Simulation summary

formula, space group, system, method, remark, "most stable charge state (at the core, Fermi level at mid-gap) [e]", "most stable charge state (in the bulk, Fermi level at mid-gap) [e]"
GaAs, No. 216, "Ge-on-As substitution at the Ga-core perfect 60° dislocation, Burgers vector 1/2⟨110⟩, line along ⟨110⟩, glide plane (111), core structure: glide set, with a 5/7 ring and a single period, one defect per 16.0 Å of line", HSE06 on r2SCAN geometries, not checked against measurements, -1, -1